DFT results

RPBE predicts that diffusion of the Sc self-interstitial along the Σ3 (112)[1-10] symmetric tilt grain boundary in L12 Al3Sc (remark: not checked against measurements; a path might leave an antisite behind; may depend on the cell's width; the defect's lowest form includes an antisite, and might come apart) has a lowest-direction migration energy relative to bulk of 1.30 eV and a migration barrier in the easiest direction minus the bulk's, plus the segregation energy of -1.71 eV.